TiCl<sub>4</sub>* → TiCl<sub>3</sub>* + Cl* on Si-terminated C54-TiSi<sub>2</sub>(111) (8.8 preadsorbed Si/nm²) (simulation cell of 1.36 nm² in the surface plane) was studied in rev-vdW-DF2 (remark: this method missed its lab check on clean surfaces' barriers), where its activation energy from the adsorbed reactant equals 0.30 eV, its TS energy vs. gas-phase reactant equals -0.23 eV and its E<sub>TS</sub>(covered) − E<sub>TS</sub>(clean), both relative to the gas phase equals 0.29 eV.
The reaction O-H* + MoOF4 → O-MoOF3* + HF on amorphous HfO<sub>2</sub> film surface with an areal OH density of 6.7/nm² (A = 1.19 nm², P = 10 Pa) was studied in transition-state theory on r2SCAN+rVV10 (remark: this method missed its lab check on sticking probabilities; one patch of a glass that a learned potential made; the products lie above the transition state; the saddle covers only part of the step), where its decadic logarithm of the reaction probability per incident molecule at 250 °C equals 0.0.